Computed values

1. Ti2C (R-3m): PBE electronic density of states near the Fermi level (within about 0.2 eV) 0.616 states/eV per atom, average Fermi velocity 2.930 10⁵ m/s
2. SnPt2Te6 (P-3m1), -2.4% uniaxial strain along [0001]: r2SCAN+rVV10 electronic density of states near the Fermi level (within about 0.2 eV) 0.425 states/eV per atom
3. titanium sulfide (TiS$_2$) (P$\bar{3}$m1): SCAN electronic density of states near the Fermi level (within about 0.2 eV) 0.097 states/eV per atom
4. potassium copper hydride (KCuH$_3$) (Pm$\bar{3}$m): PBEsol (remark: doubtful) electronic density of states near the Fermi level (within about 0.2 eV) 0.141 states/eV per atom